Computed values

According to TM, monoclinic Bi3 Sb1 Se2 Te4 (Pm) (remark: doubtful: it includes the strain energy of another functional's geometry) has a Sb2SeTe2–Bi2SeTe2 mixing energy (R-3m endmembers as reference) of 2.231 meV atom⁻¹.